1. MgNiO2 [C2/m, No. 12]: PET-OMat-S (machine-learned potential) bulk modulus K 163 GPa
2. Sn2SeTe [P4/mmm, No. 123]: DFT (PBEsol) E_form -0.33 eV atom⁻¹